When Pb2GeTa4O13 (P1) (temperature: 300) is calculated with r²SCAN, the r2SCAN phonon thermal conductivity κ$_{ph}$ in the direction of best heat conduction at 300 K is 2.02 W m-1 K-1, the average lattice thermal conductivity κ$_{L}$ at 300 K without isotope scattering (Boltzmann transport equation, r2SCAN) is 1.77 W m-1 K-1, the four-phonon scattering fraction for heat-carrying modes at 300 K from the Boltzmann transport equation with r2SCAN is 10.8 %, the thermal-conductivity-weighted median phonon mean free path at 300 K from r2SCAN BTE calculations is 4.7 nm, the r2SCAN phonon thermal conductivity in the a direction at 300 K from Boltzmann transport theory is 1.57 W m-1 K-1 and the κ$_{lat}$,b (300 K, BTE, r2SCAN) is 1.78 W m-1 K-1.